{"compound": "clean (0001) surface of cobalt", "system": "O atom (bonded to C) of intact adsorbed CO, adsorption density 1.19 nm⁻²", "method": "r2SCAN+rVV10", "bond distance R(O–C) [Å]": 1.18, "z coordinate relative to the highest non-hydrogen atom of the slab without adsorbate [Å]": 2.6}